rigid-ion Morse (force field) gives monoclinic Mg2SiGeO6 (space group Cm) a volume of 9.9 A^3/atom.
PBE+D3(BJ) predicts that a sheet of Janus PtSSe (1 layer) has an enthalpy of formation of -0.25 eV/atom.
PBEsol predicts that an orthorhombic Al2In3As5(100) slab (space group Imm2) (4.2 Å film) has a mean nearest-neighbor separation of 2.483 Å, a distance between the top and bottom atomic planes of the slab of 2.920 Å and a separation of the closest pair of atoms of 2.406 Å.
r2SCAN+rVV10 gives B_i[0] in orthorhombic NiCo2TiSi5 (space group Imm2) (36-atom cell) a DOS within ~0.4 eV of EF of 0.337 states/eV per atom.